{"formula": "InGaZnO4", "sg": "P2/m", "case": "Ir on Ga's site, with its cations ordered, in its lowest form at each charge", "xc": "DFT-HSE06", "remark": "the supercell may bias an open shell's anisotropy; not checked against measurements", "ΔE^f (q = 0, hydrostatic, ΔV/V_0 = -1.5%) [meV]": 95, "ΔE^f (q = 0, hydrostatic, ΔV/V_0 = +1.5%) [meV]": -92, "formation energy at -2% (001) biaxial strain relative to the unstrained crystal, q = 0 [meV]": 192, "formation energy at +2% (001) biaxial strain relative to the unstrained crystal, q = 0 [meV]": -139, "ΔE^f (q = 0, σ ∥ [100], ε = -1%) [meV]": -3, "ΔE^f (q = 0, σ ∥ [100], ε = +1%) [meV]": -8}
{"formula": "gaseous tetramethylgermane (GeMe4)", "case": "Ge atom (bonded to 4 C), isolated molecule", "xc": "r2SCAN on r2SCAN+rVV10 geometries", "ground-state partial charge on Ge from Bader analysis [e]": 1.54, "Bader charge on Ge in the core-hole state, including the charge of the hole [e]": 1.47}
{"formula": "a-InGaO (In:Ga = 3:1)", "case": "In atom (bonded to 4 O; to 5 O without the defect; 2.61 Å from the defect) at an O vacancy (charge 0; the missing O was bonded to 2 In and 1 Ga; nearest metals Ga at 1.6 Å, In at 2.2 Å, In at 2.6 Å, Ga at 3.0 Å and In at 3.6 Å)", "xc": "DFT-r2SCAN", "remark": "such values missed their lab check, which had only other elements; a learned potential made the glass", "QCC C_Q for In-115 [MHz]": -322, "EFG asymmetry parameter η": 0.67}
{"formula": "the transition state of the gas-phase ligand exchange Ni(EtCp)2 + AlH3 → NiH(EtCp) + AlH2(EtCp)", "case": "triplet path, step 1 of 2", "xc": "ωB97X-D3(BJ)", "r(Al–C) for the bond made in the reaction [Å]": 2.26, "Mayer bond index of the Al-C bond that the reaction creates": 0.47}
{"formula": "CoO(s)", "sg": "Fm-3m", "case": "etch reaction CoO(s) + 2 HCOOH(g) → Co(HCOO)2(g) + H2O(g)", "xc": "HSE06-D3(BJ)//r2SCAN+rVV10", "remark": "only r2SCAN+rVV10 has a lab check's verdict", "energy of the overall reaction per atom removed [eV]": 0.99}
{"formula": "bixbyite indium oxide", "case": "sulfur atom occupying an oxygen lattice site (S_O), total magnetization (μB): 1 for q = +1, 0 for q = 0", "xc": "DD-r2SCAN + one-dimensional multiphonon theory with HSE06 coupling", "remark": "one charge is never the lowest (negative U); other routes probably dominate; such values missed their lab check badly, and real capture can be far faster", "direct nonradiative multiphonon electron capture cross section at T = 300 K, initial charge state +1 [cm²]": 1.8e-15}
{"formula": "P63mc phase of GaN incorporating 2.7×10²¹ Ge atoms per cm³ in place of 6.25% of its Ga atoms", "case": "periodic dopants in the neutral charge state, lattice vectors of the r2SCAN-relaxed undoped host, spin-orbit effects omitted", "xc": "DFT-r2SCAN", "remark": "the same calculation in HSE06 missed its lab check", "electron conductivity effective mass [mₑ]": 0.636, "unscreened plasma energy ħω_p [eV]": 2.44}
{"formula": "a-GaZnO (Ga:Zn = 5:1)", "case": "H atom (neighbours Ga at 2.04 Å (which has 4 O), Ga at 2.14 Å (4 O); nearest O at 2.00 and 2.09 Å) with the most spin in its sphere at interstitial H (charge 0; as H on metal; nearest metals Ga at 2.0 Å, Ga at 2.1 Å, Ga at 2.3 Å, Ga at 2.5 Å and Ga at 3.0 Å)", "xc": "LAK on r2SCAN geometries", "remark": "a learned potential made the glass; this form is never the stable one in HSE06", "s-projected atomic spin population (PAW sphere) [electrons]": 0.291}
{"formula": "SiICH3* on Si-terminated TiSi(210) (cell axes b < c < a)", "xc": "rev-vdW-DF2", "remark": "this method missed its lab check; some starts fell apart, so it may be short-lived", "formation energy relative to CH4(g), SiH4(g), HI(g) and H2(g) [eV]": -1.59}
{"formula": "gallium arsenide", "sg": "F-43m", "case": "one-dimensional strain normal to (110), laterally clamped", "xc": "DFT-PBEsol", "true tensile stress at 18% strain [GPa]": 13.4, "true tensile stress at 21% strain [GPa]": 14.0, "true tensile stress at 24% strain [GPa]": 14.3, "true tensile stress at 27% strain [GPa]": 14.3, "true tensile stress at 30% strain [GPa]": 14.0}
{"formula": "α-quartz silica", "sg": "P3221", "case": "fluorine atom occupying an oxygen lattice site next to a boron atom occupying a silicon lattice site (F_O–B_Si), charge -1, spin 1/2, about C1 symmetry, nucleus: O with 2 Si at 1.60 to 1.65 Å, 1.65 Å from the atom with the most spin, the lower in isotropic coupling's size of 2 such", "xc": "DFT-HSE06", "remark": "this charge is never the stable one", "¹⁷O principal hyperfine coupling constant (smallest in magnitude) [MHz]": -44.7, "¹⁷O HFC principal value A_ii (second largest in magnitude) [MHz]": -45.4, "¹⁷O principal hyperfine coupling constant (largest in magnitude) [MHz]": -63.6, "core spin-polarisation contribution to A_iso(¹⁷O) [MHz]": 3.81}
{"formula": "the aqueous cleavage of the Ge-N bond of Ge(OH)3-NHGeH3 (a cluster model of germanium oxynitride) by F⁻", "case": "3 further explicit waters, etchant at 1 mol/L, associative path", "xc": "ωB97M-V/SMD//B3LYP-D4", "remark": "this method missed its lab check", "ΔG(separated reactants → reactant complex) at 25 °C [kJ/mol]": 23.4, "Gibbs free energy of the first transition state (Ge-F bond formation) relative to the separated reactants at 25 °C [kJ/mol]": 31.1, "Gibbs free energy of the first intermediate (adduct) relative to the separated reactants at 25 °C [kJ/mol]": 15.6, "Gibbs free energy of the second transition state (H transfer) relative to the separated reactants at 25 °C [kJ/mol]": 48.6, "ΔG(IM2) relative to isolated reactants (adduct, T = 25 °C) [kJ/mol]": 43.6, "Gibbs energy ΔG at 25 °C of the third intermediate (an adduct) referenced to infinitely separated reactants [kJ/mol]": 31.4}
{"formula": "a-In–Ga–Zn–O with cation ratio In:Ga:Zn = 2:1:2", "case": "Zn atom (neighbours O at 2.02, 2.03 and 2.06 Å; H at 1.63 Å; nearest metal Zn at 2.97 Å; 1.63 Å from the defect) at interstitial H (charge -1; as H on metal; nearest metals Zn at 1.6 Å, Ga at 1.8 Å, In at 3.0 Å, Zn at 3.5 Å and In at 3.5 Å)", "xc": "HSE06 on r2SCAN geometries", "remark": "such values missed their lab check; a learned potential made the glass; usually not the lowest form at this charge; includes a lasting rearrangement of the glass", "zinc-67 quadrupolar coupling C_Q [MHz]": 15.4, "EFG asymmetry parameter η": 0.64}
{"formula": "O vacancy with 2 added H atoms near the amorphous Al2O3/amorphous InGaZn4O7 interface", "case": "2.2 Å from interface 1 on the amorphous InGaZn4O7 side", "xc": "DFT-r2SCAN", "remark": "one site in one model; not checked against measurements", "total binding energy with respect to 2 isolated H atoms (positive = stable), with the charge state held at 0 [eV]": 5.06, "E_b relative to 2 free H atoms (positive if bound), E_F at the CBM of a-InGaZn4O7 [eV]": 5.48}
{"formula": "Si2N2O", "sg": "Cmc21", "case": "Al on Si's site next to interstitial H, charge 0", "xc": "DFT-r2SCAN", "Bader charge of one N atom 1.1 Å from the defect center [e]": -2.04, "Bader charge of one O atom 1.9 Å from the defect center [e]": -1.63, "Bader charge of one N atom 2.3 Å from the defect center [e]": -2.31, "Bader charge of one Si atom 2.4 Å from the defect center [e]": 3.12, "Bader charge of one Si atom 2.5 Å from the defect center [e]": 3.12, "Bader charge of one N atom 2.7 Å from the defect center [e]": -2.31}
{"formula": "the reaction Cu(CH3CH(CH2)CH3)* → Cu* + CH3CH(CH2)CH3* on Al-terminated θ-CuAl2(001)", "xc": "r2SCAN+rVV10//rev-vdW-DF2", "remark": "the same calculation in rev-vdW-DF2 missed its lab check", "activation barrier relative to the adsorbed reactant [eV]": 0.58}
{"formula": "hcp Ru asymmetric 64° GB (8 -9 1 12)/(3 2 -5 -18) with interstitial C", "case": "ML-potential energy ranking 3 of 106 (1 = lowest energy), solute loading 0.8 atoms per nm²", "xc": "DFT-PBEsol", "remark": "not checked against measurements", "solute segregation energy with respect to the most stable solute site in bulk Ru (negative for attraction) [eV]": -1.62}
{"formula": "gas-phase ion-pair formation e⁻ + nPr → CH3CH2CH⁺ (rearranged) + H⁻ + e⁻", "case": "parent molecule: propyl radical", "xc": "r2SCAN-D4//ωB97X-D3(BJ)", "remark": "not checked against measurements", "minimum energy thermochemically required for the reaction at 0 K [eV]": 10.21}
{"formula": "Si0.5Ge0.5(100)-(2×1), with one H on each dimer atom", "case": "etch step (*Si)GeH3 + *Si-H → *Si + *Si + GeH4(g) (GeH4 leaving, with a neighbour's H; once the site has reacted with 2 H2), at the Ge that starts bonded to H at 1.53, H at 1.53, H at 1.54 and Si at 2.39 Å, whose 2.39 Å bond breaks, 1.22 nm² cell", "xc": "HSE06-D3(BJ)//r2SCAN+rVV10", "remark": "r2SCAN+rVV10 missed its lab check on desorption; may include the relief of strain in an etched pit; one random arrangement of the alloy", "reaction energy for infinitely separated products [eV]": 2.13, "desorption energy E_des of the volatile product [eV]": 0.39}
{"formula": "gaseous MoO2Cl(OH)", "case": "name: chloro(hydroxo)dioxomolybdenum", "xc": "r2SCAN-D4//ωB97X-D3(BJ)", "remark": "not checked against measurements", "vertical ionization energy [eV]": 11.37, "adiabatic ionization energy [eV]": 11.03, "EA_vert [eV]": 0.79, "EA_adiab [eV]": 1.91, "vertical photodetachment energy of the anion [eV]": 2.65}
{"formula": "diamond cubic Si", "sg": "Fd-3m", "case": "Ta on Si's site, net spin 1 μB at charge 0 and 2 μB at charge -1", "xc": "r2SCAN + one-dimensional multiphonon theory with HSE06 coupling", "remark": "other routes probably dominate; such values missed their lab check badly, and real capture can be far faster", "direct nonradiative multiphonon electron capture cross section at T = 300 K, initial charge state 0 [cm²]": 3.7e-19}
{"formula": "a free-standing (110) film of 5 cation layers cut from α-PbO2-type (Pbcn) TiO2", "case": "indexed on a 4.5 × 5.5 × 4.9 Å cell, bare", "xc": "r2SCAN+rVV10", "remark": "not checked against measurements; the k-mesh can miss a band edge", "electron affinity E_vac − E_C (bulk E_C, avg. of both faces) [eV]": 4.47}
{"formula": "α-Al2O3", "sg": "R-3c", "case": "interstitial Ir, net spin 1 μB at charge +2 and 0 μB at charge +1", "xc": "DFT-HSE06", "configuration-coordinate difference ΔQ between the q = +2 and q = +1 equilibrium geometries [amu^½ Å]": 4.44, "max. atomic displacement, +2/+1 [Å]": 0.27}
{"formula": "single Cu adatom on the Co(0001) surface alloy with 25 at.% Sb in the outermost layer", "xc": "RPBE", "remark": "the added element's arrangement is assumed", "d_min(adatom–Co) at the lowest-energy adsorption site [Å]": 2.48, "vertical adatom height in the most favourable adsorption site, referenced to the clean surface's outermost atom [Å]": 1.04, "Bader charge in the most favourable adsorption site [e]": 0.05, "abs(m_s) of the adatom from Hirshfeld partitioning, lowest-energy adsorption site [μ_B]": 0.07}
{"formula": "H2O* on NiSi(010) (Ni/Si termination, cell with b < a < c)", "xc": "r2SCAN+rVV10//rev-vdW-DF2", "remark": "the same calculation in rev-vdW-DF2 missed its lab check", "adsorption energy, with more negative values meaning stronger binding [eV]": -0.77}
{"formula": "SiI4 adsorbed on Si-terminated Mo5Si3(110)", "xc": "detailed balance with unit sticking on optB88-vdW//rev-vdW-DF2", "remark": "the same calculation in rev-vdW-DF2 missed its lab check on binding energies", "log10 k_des (s⁻¹) at 200 °C": -10.4, "log10 k_des (s⁻¹) at 300 °C": -5.6, "log10 k_des (s⁻¹) at 400 °C": -2.3}
{"formula": "wurtzite GaN", "sg": "P63mc", "case": "interstitial Mo, net spin 0 μB at charge +4 and 1 μB at charge +3, in a metastable form at charge +3", "xc": "DD-r2SCAN", "remark": "a lower electronic state was found; from an extrapolated curve; such barriers missed their lab check, and real ones can be far lower", "classical barrier for electron capture at charge state +4 (configuration-coordinate diagram) [eV]": 0.68}
{"formula": "bare Mo(110)", "case": "Ta atom (in Cl3Ta; bonded to 3 Cl, and to 4 Mo of the surface) of reacted TaCl5 (split into Cl3Ta (on Mo) and 2 × Cl (on Mo)), coverage 0.89 per nm²", "xc": "r2SCAN ΔSCF on r2SCAN+rVV10 geometries", "remark": "its lab check passed, but had no case like this; its calibration, in a metal, may not carry over; other products may be lower; less sure for a transition metal in a compound", "Ta 4f7/2 BE (vs. E_F, one-point calibration to experiment) [eV]": 23.61}
{"formula": "IrCl(CO)2* → IrCl(CO)* + CO* on Si-terminated IrSi(011) (b < a < c)", "xc": "rev-vdW-DF2", "Ir-C bond length in the transition state (breaking bond) [Å]": 2.88, "imaginary frequency of the transition state (magnitude, rigid slab) [cm⁻¹]": 113, "net QTAIM charge on the adsorbate in the transition state [e]": -1.11, "change in forward activation energy on including zero-point energy [eV]": -0.01}
{"formula": "single iridium atom on the (100) face of rhodium", "xc": "DFT-PBEsol", "remark": "the same calculation in r2SCAN+rVV10 missed its lab check on barriers; functionals disagree on its spin", "E_d (hopping, easiest direction) [eV]": 1.242, "E_a for exchange with a surface atom [eV]": 1.008}
{"formula": "monoclinic gallium oxide", "case": "fluorine atom occupying an oxygen lattice site next to a carbon atom occupying an oxygen lattice site (F_O–C_O), charge 0, spin 1/2, on the O site with 3 Ga at a mean 1.91 Å and the O site with 3 Ga at a mean 1.87 Å, about C1 symmetry, nucleus: Ga with 1 C at 1.88 Å and 3 O at 1.92 to 1.99 Å, 1.88 Å from the atom with the most spin", "xc": "PBEsol on HSE06 geometries", "remark": "this charge is never the stable one", "⁶⁹Ga quadrupole coupling constant [MHz]": -68.2, "net spin within the atom's Voronoi cell [electrons]": 0.011}
{"formula": "free-standing ZrO2 slab (parent phase: polar orthorhombic Pca21, orientation: (101), cation layers: 8)", "case": "polar axis [001], H2O-covered surfaces (1 H2O/37 Å² each)", "xc": "r2SCAN+rVV10", "remark": "not checked against measurements; it may have no barrier to the lower form; only metastable", "eff. coordination no., cation layer 1 from the positive-polarization side": 5.4, "eff. coordination no., cation layer 2 from the positive-polarization side": 6.7, "eff. coordination no., cation layer 3 from the positive-polarization side": 6.7, "eff. coordination no., cation layer 4 from the positive-polarization side": 6.6, "eff. coordination no., cation layer 5 from the positive-polarization side": 6.4, "eff. coordination no., cation layer 6 from the positive-polarization side": 6.6}